compound & space group & case & theory & remark & result & measured \\
\hline
Ag2TcI6 & R-3 & bismuth dopant on a technetium site, 1 in 4 & PBEsol & - & N(E) within ~0.4 eV of EF 0.802 states/eV per atom & - \\
Cr2B & I4/mcm & - & r²SCAN-L & - & N(E) within ~0.4 eV of EF 0.827 states/eV per atom & - \\
Sc3FeC4 & Immm & (010) facet, 8.6 Å film & r2SCAN & - & vacuum work function 4.00 eV & - \\
Mg8Au3Bi2 & Cmmm & (010) facet, 7.3 Å film & WC & - & N(E) within ~0.2 eV of EF 0.450 states/eV per atom & - \\
YGa3As2N2 & Pmm2 & - & PBEsol & - & N(E) within ~0.4 eV of EF 0.122 states/eV per atom; YGa3N4–YGa3As4 mixing energy (Pmm2 endmembers as reference) 91.89 meV atom⁻¹ & - \\
1T-TiSe2 & - & - & r2SCAN & - & N(E) within ~0.4 eV of EF 0.296 states/eV per atom & - \\
Sc4Ga3Ge & Pmm2 & lithium dopant on a gallium site (site 1 of 3), 1 in 12 & PBEsol & - & N(E) within ~0.4 eV of EF 0.807 states/eV per atom & - \\
SrGa2O4 & Ama2 & - & HSE06 & - & computed width of the largest electronic gap close to EF 4.528 eV; computed energy gap between occupied and unoccupied states 4.528 eV & SrGa2O4 (phase not stated): optical gap = 4.7 eV (optical absorption) \\
RhPt4 & I4/m & - & PBEsol & - & formation energy -0.01 eV per atom & - \\
FeAg2ZnO4 & P2/m & - & HSE06 & - & N(E) within ~0.4 eV of EF 0.092 states/eV per atom; spin polarization near the Fermi level 49.07 %; max. atomic spin moment ms 3.559 μ_B & - \\
Pt8Ni & I4/mmm & (001) facet, 7.7 Å film & r2SCAN & - & N(E) within ~0.2 eV of EF 1.215 states/eV per atom; spin polarization near the Fermi level -18.98 %; max. atomic spin moment ms 1.191 μ_B & - \\
SrAuBi & P6_3mc & (11-20) facet, 4.8 Å film & PBEsol & - & electron affinity (EA) 3.21 eV & - \\
Gd2Te3 & Pnma & (100) facet, 17.9 Å film & HSE06 & - & max. atomic spin moment ms 7.087 μ_B & - \\
Cr2CuN & Pmmn & - & r²SCAN-L & doubtful: the average over energy may be far from the value at the Fermi level itself, and can even change the other way & N(E) within ~0.4 eV of EF 0.813 states/eV per atom & - \\
layered perovskite Sr2RuO4 & I4/mmm & (100) facet, 3.8 Å film & r2SCAN & - & computed energy band gap 0.00 eV & - \\
ordered BeMg2.5Zn0.5S4 & C2 & - & MACE-MPA-0 (machine-learned potential) & - & shear sound speed (polycrystalline) 3.287 km s⁻¹; Debye temperature ΘD from the average sound velocity 401.8 K & - \\